First-principles data

crystal  symmetry  functional  E(VB) − E(VB−1) [eV]
Li4RaAs2  R-3m, rhombohedral  r2SCAN  0.00
Nb3Sb2Te5  I-43m, cubic  r2SCAN  0.00
K3Pr2DyTe6  C2/m, monoclinic  r²SCAN+rVV10  0.00
KNa2BiBr6  R3, rhombohedral  r²SCAN+rVV10  0.29
HoWO4Br  P-1  r2SCAN  0.53
GaZrF5  C2/c, monoclinic  r2SCAN  0.57
Ba2La4Ti5O18  R3m, rhombohedral  r2SCAN  0.00
Cs2GaH3P4O14  P2_1/c, monoclinic  r2SCAN  0.00
Na2Sn3Cl8  C2/m, monoclinic  r²SCAN+rVV10  0.27
Sr2SiS4  Pnma, orthorhombic  r2SCAN  0.00
YAl3O6  C2/c, monoclinic  r2SCAN  0.25
Ba3Al2As4  Pnma, orthorhombic  r²SCAN+rVV10  0.00
Na2CaCeBr8  P2/m, monoclinic  r²SCAN+rVV10  0.28
LaAgSnTe3  P2_1/m, monoclinic  r²SCAN+rVV10  0.35
C14H9N3O3  P2_1, monoclinic  r²SCAN+rVV10  0.00
TlYCl6  R-3, rhombohedral  r²SCAN+rVV10  0.00